Calculated properties

crystal & symmetry & functional & density of states within about 0.4 eV of the Fermi level [states/eV per atom] \\
\hline
Al1 As7 B6 & Fmm2 & vdW-DF & 0.073 \\